First-principles data

| Formula | Space group | Case | Functional | Maximum first-shell Ni–neighbour separation r_max [Å] | Average Poisson strain [%] |
|---|---|---|---|---|---|
| monoclinic Ni8Co2Ir | C2/m, #12 | -1% strain applied along the [010] axis | DFT-PBEsol | 2.565 | 0.378 |